{"formula": "rhombohedral Sr2NBr", "sg": "R-3m", "xc": "HISS", "theoretical electronic band gap at the HISS level [eV]": 3.33, "offset of the lowest direct gap above the band gap calculated with HISS [eV]": 0.00}
{"formula": "hexagonal GaN", "xc": "r²SCAN", "magnetic moment per atom [Bohr magnetons per atom]": 0.0}
{"formula": "SrO", "sg": "P63/mmc", "measured": "SrO (Fm-3m): cohesive energy = 1002 kJ/mol, or 5.193 eV per atom (heats of formation); SrO (cubic, Fm-3m): density = 5.1 g/cm³ (298 K)", "xc": "r²SCAN", "mass density [g/cm^3]": 5.04, "ΔE vs. competing phases [meV/atom]": 48, "atomization energy per atom [eV per atom]": 5.24}
{"formula": "monoclinic Mg(SCN)2", "sg": "C2/m", "xc": "r²SCAN", "magnetic moment per atom [Bohr magnetons per atom]": 0.0}
{"formula": "normal spinel MgAl2O4", "xc": "a calculation of effective masses (r2SCAN on HSE06's structure, without spin-orbit coupling)", "average hole effective mass [mₑ]": 3.81, "electron DOS mass [mₑ]": 0.40, "lightest principal electron mass [mₑ]": 0.40, "electron effective mass in the heaviest direction [mₑ]": 0.40, "splitting between the lowest and next conduction bands at the conduction band minimum [eV]": 2.87, "valence-band DOS effective mass [mₑ]": 16.23}
{"formula": "cubic Li2PdZn", "sg": "F-43m", "case": "wavelength: 633, thickness: 10", "xc": "PBE, from the optical spectrum", "Drude plasma frequency [eV]": 6.38}
{"formula": "tetragonal Ti5Ta2Ge", "sg": "P4/mmm", "xc": "a learned potential, harmonic, on a structure that the potential relaxed and DFT didn't", "lowest Γ-point optical phonon frequency from a machine-learned potential (negative if imaginary) [cm⁻¹]": -25, "ω_max(Γ) (MLIP, no LO-TO splitting) [cm⁻¹]": 260, "lowest phonon frequency at cell-doubling wavevectors from a machine-learning potential (negative if imaginary) [cm⁻¹]": -78, "wavenumber of the largest imaginary mode from a machine-learned force field (written as negative, 0 if absent) [cm⁻¹]": -78, "maximum phonon frequency (machine-learning potential) [cm⁻¹]": 273}
{"formula": "low quartz (SiO2)", "measured": "refractive index = 1.544 (quartz, at 589 nm, birefringent), size of the birefringence = 0.009 (quartz, amethyst quartz)", "xc": "r2SCAN, of the electrons alone, at long wavelengths", "optical refractive index": 1.543, "refractive index anisotropy (Δn)": 0.009}
{"formula": "orthorhombic SrCaSn", "sg": "Pnma", "xc": "r²SCAN", "mass density [g/cm^3]": 3.90, "ΔE vs. competing phases [meV/atom]": -36, "atomization energy per atom [eV per atom]": 3.19}
{"formula": "thortveitite-type Zn2P2O7", "xc": "r²SCAN", "magnetic moment per atom [Bohr magnetons per atom]": 0.0}
{"formula": "ThAl2C2", "sg": "P-3m1", "case": "wavelength: 633, thickness: 10", "xc": "r²SCAN", "colour coordinate b*": -3, "C* value in CIELAB colour space": 6, "solar absorption efficiency of a flat surface [%]": 51, "visible light transmission (VLT) at 10 nm film thickness [%]": 37, "spectral bandwidth of optical hyperbolicity [eV]": 0.75, "difference in reflectivity between polarization directions at a wavelength of 633 nm [points]": 13}
{"formula": "trigonal LiSrGaH6", "sg": "P-31c", "xc": "r2SCAN+rVV10", "average volume per atom [A^3/atom]": 11}
{"formula": "rhombohedral Mg2SbI", "sg": "R-3m", "xc": "r2SCAN+rVV10, averaged at 300 K", "average hole effective mass [mₑ]": 0.853}
{"formula": "orthorhombic KCu2GaS3", "sg": "Ama2", "xc": "r²SCAN", "average volume per atom [A^3/atom]": 20}
{"formula": "W-phase YMgZn2", "xc": "r²SCAN", "lowest principal value of ρ_e-ph at 300 K from the r2SCAN functional [μΩ·cm]": 11.36, "resistivity anisotropy ρ_max/ρ_min (r2SCAN)": 1, "ρ_ph(77 K) from Ziman's resistivity formula [μΩ·cm]": 2.02, "phonon-limited (1/ρ)(dρ/dT) at T = 300 K from r2SCAN [% per K]": 0.35, "Drude relaxation time at 300 K (r2SCAN) [fs]": 13.5, "plasma energy ħω_p (r2SCAN) [eV]": 5.66}
{"formula": "rhombohedral Ba2CaWO6", "sg": "R-3", "xc": "r²SCAN", "mass density [g/cm^3]": 6.66, "ΔE vs. competing phases [meV/atom]": -69, "atomization energy per atom [eV per atom]": 6.19}
{"formula": "monoclinic Cu2As3P", "sg": "Pc", "xc": "r²SCAN", "average volume per atom [A^3/atom]": 19}
{"formula": "Na3SeF", "sg": "Pm-3m", "xc": "r2SCAN, of the electrons alone, at long wavelengths", "optical refractive index": 1.825, "refractive index anisotropy (Δn)": 0.000}
{"formula": "cubic Sr3Rh4Sn4", "sg": "I-43m", "xc": "GGA-PBEsol", "electrical resistivity of a square nanowire 8 nm wide at 300 K [μΩ·cm]": 107.0}
{"formula": "tetragonal TlBiF4", "sg": "P4/mmm", "xc": "r²SCAN", "formation energy per atom [eV per atom]": -2.4}
{"formula": "monoclinic Li4HfTiN4", "sg": "P2/m", "xc": "HSE", "theoretical direct gap E_g^dir [eV]": 2.28}
{"formula": "orthorhombic GeSe", "xc": "r2SCAN+D4", "theoretical Kane energy parameter of the lowest vertical band-to-band transition [eV]": 0.11}
{"formula": "rhombohedral Mg2PCl", "sg": "R-3m", "xc": "DFT-LDA", "1/α at 30.4 nm (TDDFT) [nm]": 536.2, "1/α at 58.4 nm (TDDFT) [nm]": 31.0, "reflectivity at 30.4 nm (TDDFT) [%]": 0.10, "reflectivity at 58.4 nm (TDDFT) [%]": 3.4, "absorption length ratio L_abs(30.4 nm)/L_abs(58.4 nm)": 17.3}
{"formula": "tetragonal MoAlP", "sg": "I4mm", "xc": "r²SCAN", "average volume per atom [A^3/atom]": 14}